- Pd4Y5Ge6 [Immm]: r2SCAN meta-GGA maximum ρλ over the transport axes 69.0 ×10⁻¹⁶ Ω m²
- CeLiCs2At6 [Fm-3m]: r2SCAN+rVV10 E_hull 13 meV atom⁻¹, density ρ 5.88 g/cm³, ΔE_f with SOC -1.302 eV/atom
- Cr2CaSr4O6S2 [P-4m2]: r2SCAN meta-GGA Cr 3d PDOS per atom integrated over occupied states 4.2, centroid of the occupied Cr 3d PDOS (E_VBM = 0) -2.33 eV, O 2p PDOS per atom integrated over occupied states 5.2, centroid of the occupied O 2p PDOS (E_VBM = 0) -3.48 eV, S 3p PDOS per atom integrated over occupied states 5.4, centroid of the occupied S 3p PDOS (E_VBM = 0) -2.78 eV
- WCoCa2O6 [R3]: r2SCAN+U mean Co spin moment together with the spin it induces in its surroundings 3 μ_B
- Bi2SnIn2 [C2/m]: r2SCAN+rVV10 R(450 nm) 73 %, R(550 nm) 73 %, R(633 nm) 75 %, R(650 nm) 76 %
- GaAc [Cmcm]: r2SCAN meta-GGA λ at the reflectance dip 400 nm, reflectance at the local minimum of the reflection spectrum 48 %
- MnNi2Te6 [C2/m]: r2SCAN+rVV10 theoretical band gap including spin-orbit coupling 0.00 eV
- Gd2C3N6 [R-3c]: r2SCAN meta-GGA average QTAIM atomic volume of Gd 16.0 Å^3, average QTAIM atomic volume of C 7.1 Å^3, average QTAIM atomic volume of N 19.9 Å^3
- PdNi3Y2P4 [P-4m2]: r2SCAN meta-GGA absorption cross section per unit volume of a small sphere in water from 400 to 700 nm 16 μm²/μm³, absorption cross section per unit volume of a small sphere in water from 700 to 1350 nm 6.3 μm²/μm³
- OsNa5O4N [Cmcm]: r2SCAN meta-GGA theoretical smallest valence-to-conduction band separation at the same k-point 1.31 eV, theoretical band gap including spin-orbit coupling 1.24 eV
- ordered Hf0.5Zr0.5In [P4/mmm]: r2SCAN meta-GGA d_NN(Hf–In) 3.12 angstrom, nearest-neighbour Zr–Zr distance 3.12 angstrom
- Sr2LiGe3 [Fmmm]: r2SCAN meta-GGA Ge 4s PDOS per atom integrated over occupied states 1.5, E_F-referenced center of mass of the occupied Ge 4s partial DOS -8.51 eV, Ge 4p PDOS per atom integrated over occupied states 3.5, E_F-referenced center of mass of the occupied Ge 4p partial DOS -2.40 eV
- InAuTiZr [P4mm]: r2SCAN meta-GGA d_NN(Ti–Au) 2.83 angstrom, d_NN(Zr–Au) 2.99 angstrom, d_NN(Ti–In) 3.03 angstrom
- K6Ge2O7 [P21/c]: r2SCAN shifted to the HSE06 gap long-wavelength index of refraction 1.60, optical dielectric constant 2.57, real refractive index (589 nm) 1.62, static electronic birefringence 0.015, Δn at 589 nm 0.016, Abbe number 44
- C13H10F3N3O2 [P-1]: r2SCAN+rVV10 electron mass 31° off the [101] direction 0.93 m_e, electron mass 31° off the [11−1] direction 3.1 m_e, conduction-band effective mass along the ac-plane normal 38 m_e
- AuInS2 [R-3m]: r2SCAN shifted to the HSE06 gap n(E ⊥ c) at 589 nm 2.65, refractive index n_c at 589 nm 3.00
- SnTi3B [Pm-3m]: r2SCAN meta-GGA λ at the reflectance dip 560 nm, reflectance at the local minimum of the reflection spectrum 44 %
- 1T-vanadium diselenide [P-3m1]: r2SCAN+rVV10 ε_2 at 0.5 eV excluding the intraband (Drude) term 17, ε_2 at 0.75 eV excluding the intraband (Drude) term 14, ε_2 at 1 eV excluding the intraband (Drude) term 15, ε_2 at 1.25 eV excluding the intraband (Drude) term 23, ε_2 at 1.5 eV excluding the intraband (Drude) term 15, ε_2 at 2 eV excluding the intraband (Drude) term 15
- GaCoLa2Sb [P4/mmm]: r2SCAN+rVV10 DOS at the Fermi level (SOC included) 0.42 per eV per atom
- Ta2MnRa3O9 [P-3m1]: r2SCAN+U θ_CW -14 K
- MoW2Nb6 [C2/m]: r2SCAN meta-GGA d_NN(Nb–W) 2.77 angstrom, d_NN(W–Mo) 2.78 angstrom, d_NN(Nb–Mo) 2.79 angstrom, nearest-neighbour Nb–Nb distance 2.80 angstrom
- GaNiBa [P21/c]: r2SCAN meta-GGA orbital-resolved DOS at E_F for Ba 5d (eV⁻¹ per Ba atom) 0.51, orbital-resolved DOS at E_F for Ni 3d (eV⁻¹ per Ni atom) 0.53, orbital-resolved DOS at E_F for Ga 4s (eV⁻¹ per Ga atom) 0.035, orbital-resolved DOS at E_F for Ga 4p (eV⁻¹ per Ga atom) 0.72
- Sc6InP2Se3 [C2/m]: r2SCAN meta-GGA formation energy from the elements -1.55 eV/atom
- PuHfBr6 [C2/m]: r2SCAN+rVV10 abs(m_spin) on Pu (SOC) 4.97 μ_B, abs(m_spin) on Hf (SOC) 0.27 μ_B